Simulation summary

Q: What does DFT (r2SCAN) give for Mg4In3Bi intermetallic (Pmma)?
A: The shear modulus of elasticity is 8.8 GPa, the Young's modulus E is 24.7 GPa, the Poisson's ratio ν is 0.41, the mass density is 5.65 g/cm³, the inverse volume compressibility is 44.8 GPa and the universal anisotropy index A^U is 0.07.

Task: estimate the DFT (r2SCAN) result for the calcium iridium copper germanide Ca2Ir4CuGe3 (P-4m2).
Answer: Ir 5d PDOS per atom integrated over occupied states 8.3, barycentre of the filled part of the Ir 5d band referenced to the Fermi energy -2.83 eV, Cu 3d PDOS per atom integrated over occupied states 9.7, barycentre of the filled part of the Cu 3d band referenced to the Fermi energy -2.85 eV, Ge 4s PDOS per atom integrated over occupied states 1.5 and barycentre of the filled part of the Ge 4s band referenced to the Fermi energy -9.60 eV

Task: estimate the DFT (r2SCAN) result for Th2Cu intermetallic (I4/mcm).
Answer: spectral reflectance R(λ) at 450 nm 76 %, spectral reflectance R(λ) at 550 nm 77 %, spectral reflectance R(λ) at 633 nm 76 % and spectral reflectance R(λ) at 650 nm 76 %

Q: What does r2SCAN+rVV10 give for the potassium sodium erbium bromide K2NaErBr6 (P21/c)?
A: The m_e* (DOS) is 11 mₑ, the CB effective density of states at 300 K is 8.5e+20 cm^-3, the energy distance from the lowest conduction band to the next is 0.00 eV, the effective mass of a hole (m*_h) is 8.0 mₑ, the hole density-of-states effective mass is 8.1 mₑ and the N_v at 300 K is 5.8e+20 cm^-3.

Task: estimate the DFT (r2SCAN) result for InSn intermetallic (P21/m).
Answer: shear modulus of elasticity 17.1 GPa, Young's modulus E 45.8 GPa, Poisson's ratio ν 0.34, mass density 7.13 g/cm³, inverse volume compressibility 47.0 GPa and universal anisotropy index A^U 3.0

Q: What does r2SCAN + spin-orbit coupling give for the calcium nickel cobalt nitride Ca2NiCoN2 (Pmmm)?
A: The MCA constant is 1.02 MJ/m³ and the magnetocrystalline anisotropy energy is 0.28 meV per magnetic atom.

Task: estimate the DFT (r2SCAN) result for Ni9InAl2 intermetallic (P4/mmm).
Answer: enthalpy of formation -0.29 eV per atom

Task: estimate the r2SCAN+U result for the magnesium manganese fluoride Mg2MnF6 (P-31m).
Answer: elastic constant C11 165 GPa, elastic constant C12 73.4 GPa, elastic constant C13 71.2 GPa, elastic constant C33 111 GPa, elastic constant C44 52.2 GPa and elastic constant C15 -6.4 GPa

Q: What does DFT (r2SCAN) give for the silver chromium tin sulfide AgCrSnS3 (Cmcm)?
A: The m_e* (DOS) is 4.1 mₑ, the CB effective density of states at 300 K is 2.1e+20 cm^-3, the splitting between the lowest CB and the next like-spin CB is 0.01 eV, the effective mass of a hole (m*_h) is 1.0 mₑ, the hole density-of-states effective mass is 1.6 mₑ and the N_v at 300 K is 5e+19 cm^-3.

Q: What does DFT (r2SCAN) give for YScRuPt (P4mm)?
A: The L* (CIELAB colour) is 77, the a* (CIELAB colour) is 3, the CIE b* is 10 and the C* value in CIELAB color space is 10.

Task: estimate the r2SCAN shifted to the HSE06 gap result for the strontium manganese sulfide Sr2MnS3 (Pnma).
Answer: energy at which direct absorption first reaches 1 per micrometre 3.40 eV, calculated absorption onset energy minus bandgap 0.36 eV, energy at which direct absorption first reaches 10 per micrometre 3.81 eV, α_dir(589 nm) 0.00 per μm and limiting efficiency of a 0.5-micrometre-thick solar cell based on the direct absorption spectrum 1.6 %

Q: What does DFT (r2SCAN) give for the strontium neptunium plutonium nitride Sr3Np2PuN6 (C2/m)?
A: The magnetic moment is 0.83 μB per atom.